Pt₂RhSc (space group P4/mmm) / r²SCAN / rigidity modulus: 109 GPa / elastic modulus: 279 GPa